Calculated properties

amorphous ternary oxide containing indium and gallium in a mole ratio of 1 to 5, O atom (bonded to 1 In and 2 Ga; 2.97 Å from the defect) at interstitial H (charge +1; as a hydroxyl; nearest metals Ga at 2.4 Å, Ga at 2.5 Å, In at 2.5 Å, Ga at 2.8 Å and Ga at 2.9 Å) | HSE06 on r²SCAN geometries (remark: such values missed their lab check; a learned potential made the glass) | quadrupole coupling C_Q of ¹⁷O: 5.16 MHz
reaction HiPr-amd* → iPr-amd* + H* on Ni/Si-terminated NiSi(111), HiPr-amd: N,N'-diisopropylacetamidine, iPr-amd: N,N'-diisopropylacetamidinate | rev-vdW-DF2 (remark: this method missed its lab check) | activation barrier from the adsorbed reactant: 0.61 eV | energy of the transition state relative to the gas-phase reactant: -1.73 eV
[Ga(C<sub>6</sub>H<sub>6</sub>O<sub>7</sub>)(H<sub>2</sub>O)<sub>4</sub>]+ in water, octahedral, singlet, ligand bound by 1 alcohol O and 1 carboxyl O, protonated at carboxyl O ×2; ligand, in any protonation state: citrate | B3LYP-D4/C-PCM with no outer waters | highest harmonic wavenumber: 3799 cm-1
Mo (Im-3m), interstitial B at the 1/2⟨111⟩ 71° mixed dislocation, Burgers vector 1/2⟨111⟩, line along ⟨111⟩, glide plane (110), one defect per 8.1 Å of line | PBEsol | distance from B to its nearest atom (in the bulk): 1.98 Å | Löwdin charge of B (in the bulk): -0.86 e
amorphous In-Ga-Zn-O (In:Ga:Zn = 10:1:1), O atom (neighbours Ga at 1.88 Å (which has 4 O), In at 2.14 Å (5 O), In at 2.40 Å (6 O)), pristine structure from quench run 4 | r²SCAN ΔSCF (remark: not checked against measurements; a learned potential made the glass) | core-level O 1s binding-energy shift (relative to its element's mean in the defect-free film): 0.15 eV
dissociative electron attachment to gas-phase TaBr yielding Br⁻ and Ta | ωB97M-V//ωB97X-D3(BJ) (remark: not checked against measurements; a ground state's spin is unsure; an atom's spin-orbit lowering may be too small) | thermochemical threshold energy at 0 K: 0.25 eV
amorphous InGaZnO4 of low density (4.75 g/cm³), O atom (bonded to 1 In, 1 Ga and 1 Zn; 3.59 Å from the defect) at interstitial H (charge -1; as H on metal; nearest metals In at 1.7 Å, In at 3.0 Å, Ga at 3.2 Å, In at 3.3 Å and Zn at 3.6 Å) | r2SCAN (remark: not checked against measurements; a learned potential made the glass; usually not the lowest form at this charge; without the cell's charged background, about 0.2 eV higher per unit of positive charge; with the core hole its sign may differ) | initial-state O 1s binding-energy shift (relative to its element's mean in the defect-free film): -0.32 eV | initial-state O 1s binding-energy shift (relative to the same atom without the defect): -0.03 eV
β-Si<sub>3</sub>N<sub>4</sub>(0001) surface with 6.0 NH<sub>2</sub> groups and 6.0 NH groups per nm², etch step (*N)2(*NH)SiF + HF(g) → (*N)2SiF2···*NH2 (HF adding across the Si-N back bond (to *NH); biaxially strained by -4%), 1.38 nm² surface cell | transition-state theory on r²SCAN+rVV10 (remark: this method missed its lab check on barriers; a lower path may exist) | log10 of the rate of crossing the barrier in s⁻¹ (from the gas at 1 Torr, per free site, 25 °C): -12.7 | log10 of the rate of crossing the barrier in s⁻¹ (from the gas at 1 Torr, per free site, 250 °C): -6.3 | log10 of the rate of crossing the barrier in s⁻¹ (from the gas at 1 Torr, per free site, 600 °C): -2.8 | log10 of the rate constant of crossing the barrier in s⁻¹ (from the adsorbed state, 25 °C): -11.1 | log10 of the rate constant of crossing the barrier in s⁻¹ (from the adsorbed state, 250 °C): -1.3 | log10 of the rate constant of crossing the barrier in s⁻¹ (from the adsorbed state, 600 °C): 3.9
reaction Ir(cod)Cp(g) + 26 HCOOH(g) → Ir(s) + 39 CO(g) + 43/2 H2(g) + 13 H2O(g), cod: 1,5-cyclooctadiene | CCSD(T) with measured sublimation enthalpies | reaction enthalpy at 298 K: 21.48 eV
nitrogen-on-oxygen substitutional defect in amorphous indium-gallium-zinc oxide (In:Ga:Zn molar ratio of 4:1:1), O site coordinated by one Ga (2.00 Å), one Zn (2.07 Å) and two In (2.27, 2.30 Å) in the pristine host, Fermi level at CBM, relative to ½N<sub>2</sub> and ½O<sub>2</sub> | DD-PBE0 (remark: a learned potential made the glass; not checked against measurements, and a related check on crystals missed; one site in one model) | formation energy (charge +1): 5.23 eV | formation energy (charge -1): 4.15 eV
[Ge(OH)<sub>3</sub>(H<sub>2</sub>O)<sub>2</sub>]+ in water, TBP geometry, singlet | ωB97M-V/SMD//B3LYP-D4 with 12 explicit outer waters | mean total intrinsic atomic orbital charge on the outer waters: 0.42 e
gas-phase reaction Si(allyl)H3 → SiH3 + allyl | PBE0-D3(BJ) (remark: not checked against measurements) | bond dissociation enthalpy at 298 K: 284.0 kJ/mol | reaction entropy at 298 K and 1 bar: 151 J/(mol K)